Simulation summary

compound & method & remark & d(Mo–N) at the transition state for the bond being cleaved [Å] & absolute value of the transition-state imaginary frequency, frozen slab [cm⁻¹] & transition-state net Bader charge of the adsorbate [e] & ΔZPE‡ (forward) [eV] \\
\hline
Mo((CH3)3CN)2(NH2)* → Mo((CH3)3CN)2* + NH2* on Mo/N-terminated β-Mo2N(001) & rev-vdW-DF2 & the program warned about an electronic state & 2.90 & 186 & -1.23 & -0.08 \\